Computed values

## α-Al2O3(0001) slab with O exchanged for 2 F at a density of 10.2 per nm², starting from the clean surface, recoil ejection of AlF from the surface, outward-normal kick to the whole AlF group incl. shared ligands, 1 Al-O, 3 Al-F and 1 F-Al bonds to the surface, Al 2.74 Å below the highest atom, 1.37 nm² cell, 0 K, one trajectory, 19.17 eV recoil, departing fragment = kicked atoms plus ligands that stayed on them, minus any that broke away
r2SCAN molecular dynamics results
rise of the leaving fragment at t = 72.32 fs: 3.51 Å
rise of the leaving fragment at t = 113.93 fs: 4.04 Å
rise of the leaving fragment at t = 163.69 fs: 4.52 Å
rise of the leaving fragment at t = 218.76 fs: 5.01 Å
rise of the leaving fragment at t = 293.63 fs: 5.50 Å

## gaseous RuMeF2, name: difluoro(methyl)ruthenium
binary-encounter-Bethe (BEB) theory on G0W0 levels//ωB97X-D3(BJ) results
remark: not checked against measurements
total cross section for ionization by electron impact at 70 eV: 10.8 Å²
total cross section for ionization by electron impact at 100 eV: 11.0 Å²
total cross section for ionization by electron impact at 200 eV: 9.46 Å²
total cross section for ionization by electron impact at 500 eV: 5.94 Å²
total cross section for ionization by electron impact at 1000 eV: 3.70 Å²

## rutile SnO2, clean (110) surface, ordered monolayer of the phosphonic acid C11H25O4P (R-PO(OH)2 → RPO3H* + H*, R = 11-hydroxyundecyl, H* on a surface anion), 2-molecule cell, 3.11 molecules/nm²
optB88-vdW on rev-vdW-DF2 geometries results
remark: not checked against measurements; sensitive to the slab's thickness; a proton has passed between the heads, so the equation gives their average form
monolayer formation energy per molecule from the uncoated substrate and the vapor (negative values favorable): -4.70 eV

## (10-10) surface of hexagonal (P-3m1) La2O3, water chemical potential of -1.5 eV referenced to the isolated H2O molecule at 0 K, most stable termination found
r2SCAN+rVV10 results
remark: this method missed its lab check
surface formation energy: 1.09 J/m2

## surface reaction Mo((CH3)3CN)2Cl2(a) → Mo((CH3)3CN)2Cl(a) + Cl(a) on Mo(110) with a preadsorbed Al density of 14.3 nm⁻², lateral cell area: 1.75 nm²
r2SCAN+rVV10//rev-vdW-DF2 results
remark: the same calculation in rev-vdW-DF2 missed its lab check on clean surfaces' barriers; an adsorbed state may be short-lived; it may split as it lands
activation energy from the adsorbed reactant: 0.05 eV

## Al8SbAs7 (space group F-43m), Ni_i, alloy with an ordered atomic arrangement
r2SCAN with HSE06 band edges results
remark: a lower state may be missing
most positive stable charge state: 1 e
q_min (lowest stable charge state): 0.00 e

## baddeleyite (ZrO2), Ta_i
DFT-HSE06 results
nearest-neighbor Ta-O distance (charge state -1): 2.06 Å

## beta-Si3N4 (0001) (clean surface), O atom (bonded to C, and to Si of the surface; one of 2 alike) of intact adsorbed CO2, surface coverage 0.67 nm⁻²
HSE06 ΔSCF on r2SCAN+rVV10 geometries results
remark: not checked against measurements; the surface is metastable, as it has a lower form
E_B(O 1s) − E_B(O 1s, O bonded to C in CO2 gas): -2.35 eV